Computed values

When the second transition state in the aqueous acid hydrolysis of the In-As bond of In(OH)$_2$(H$_2$O)-AsH$_2$ (a cluster model of InAs) by H$_3$O⁺ (no further explicit waters, etchant at 1 mol/L, hydrolysis; at this point: In-As breaks) is calculated with B3LYP-D4/C-PCM, the r(In–As_leaving) is 3.586 Å and the imaginary frequency magnitude is 58 1/cm.